Q: What does DFT-r2SCAN give for tetragonal Fe2 Ni1 Rh1 (I4/mmm)?
A: The absorption of a small sphere in water (400 to 700 nm) is 11 μm²/μm³ and the absorption of a small sphere in water (700 to 1350 nm) is 4.9 μm²/μm³.

Task: estimate the DFT-r2SCAN result for orthorhombic Ga4 Hf1 Rh1 (Cmcm).
Answer: absorption of a small sphere in water (400 to 700 nm) 11 μm²/μm³ and absorption of a small sphere in water (700 to 1350 nm) 4.0 μm²/μm³

Q: What does DFT-r2SCAN give for Ni2PdBi4 (C2/m)?
A: The absorption of a small sphere in water (400 to 700 nm) is 15 μm²/μm³ and the absorption of a small sphere in water (700 to 1350 nm) is 3.8 μm²/μm³.

Q: What does DFT-r2SCAN give for hexagonal Ge2 Rh3 Y1 (P6/mmm)?
A: The absorption of a small sphere in water (400 to 700 nm) is 19 μm²/μm³ and the absorption of a small sphere in water (700 to 1350 nm) is 3.4 μm²/μm³.

Q: What does r²SCAN+rVV10 give for monoclinic As3 La6 S1 Se2 (C2/m)?
A: The absorption of a small sphere in water (400 to 700 nm) is 9.2 μm²/μm³ and the absorption of a small sphere in water (700 to 1350 nm) is 23 μm²/μm³.

Task: estimate the DFT-r2SCAN result for hexagonal Ag1 Ba1 Sn1 (P6_3/mmc).
Answer: absorption of a small sphere in water (400 to 700 nm) 31 μm²/μm³ and absorption of a small sphere in water (700 to 1350 nm) 4.8 μm²/μm³

Q: What does DFT-r2SCAN give for orthorhombic Ge2 Ni3 Ru1 (Pmc2_1)?
A: The absorption of a small sphere in water (400 to 700 nm) is 15 μm²/μm³ and the absorption of a small sphere in water (700 to 1350 nm) is 4.6 μm²/μm³.

Q: What does DFT-r2SCAN give for orthorhombic Au1 Cu1 Mg1 Rh1 (Pmmm)?
A: The absorption of a small sphere in water (400 to 700 nm) is 18 μm²/μm³ and the absorption of a small sphere in water (700 to 1350 nm) is 5.6 μm²/μm³.

Q: What does DFT-r2SCAN give for orthorhombic Ga2 Mg1 Zn1 (Pnma)?
A: The absorption of a small sphere in water (400 to 700 nm) is 5.5 μm²/μm³ and the absorption of a small sphere in water (700 to 1350 nm) is 2.5 μm²/μm³.

Q: What does DFT-r2SCAN give for orthorhombic Cu2 Ge3 La3 (Cmcm)?
A: The absorption of a small sphere in water (400 to 700 nm) is 15 μm²/μm³ and the absorption of a small sphere in water (700 to 1350 nm) is 5.2 μm²/μm³.

Q: What does DFT-r2SCAN give for tetragonal Ni9 Si1 Ti2 (P4/mmm)?
A: The absorption of a small sphere in water (400 to 700 nm) is 9.7 μm²/μm³ and the absorption of a small sphere in water (700 to 1350 nm) is 2.2 μm²/μm³.

Q: What does DFT-r2SCAN give for TaNb14W (Cmmm)?
A: The absorption of a small sphere in water (400 to 700 nm) is 13 μm²/μm³ and the absorption of a small sphere in water (700 to 1350 nm) is 4.8 μm²/μm³.

Q: What does DFT-r2SCAN give for tetragonal Au2 La1 Sn2 (P4/nmm)?
A: The absorption of a small sphere in water (400 to 700 nm) is 15 μm²/μm³ and the absorption of a small sphere in water (700 to 1350 nm) is 5.6 μm²/μm³.

Task: estimate the DFT-r2SCAN result for hexagonal Ni6 P1 Sb2 (P-62m).
Answer: absorption of a small sphere in water (400 to 700 nm) 19 μm²/μm³ and absorption of a small sphere in water (700 to 1350 nm) 5.1 μm²/μm³

Task: estimate the DFT-r2SCAN result for tetragonal Cu6 Si2 Y1 (P4/mmm).
Answer: absorption of a small sphere in water (400 to 700 nm) 21 μm²/μm³ and absorption of a small sphere in water (700 to 1350 nm) 5.3 μm²/μm³

Q: What does DFT-r2SCAN give for cubic Ge1 W3 (Pm-3n)?
A: The absorption of a small sphere in water (400 to 700 nm) is 7.7 μm²/μm³ and the absorption of a small sphere in water (700 to 1350 nm) is 5.9 μm²/μm³.